{"compound": "tetragonal Ca2Ir3CuGe4", "space_group": "P-4m2", "method": "DFT (r2SCAN)", "theoretical band gap [eV]": 0.00}
{"compound": "cubic VMnRuGa", "space_group": "F-43m", "method": "DFT (r2SCAN)", "volume [Å³ per atom]": 13.3}
{"compound": "Ga2TeS2", "space_group": "Cc", "method": "hybrid DFT (HSE06)", "theoretical least direct gap [eV]": 2.71, "theoretical band gap with spin-orbit coupling [eV]": 2.63, "theoretical least direct gap with spin-orbit coupling [eV]": 2.63}
{"compound": "MnB4O7", "space_group": "Cmcm", "method": "r²SCAN+U", "electron mass (along c) [m_e]": 23}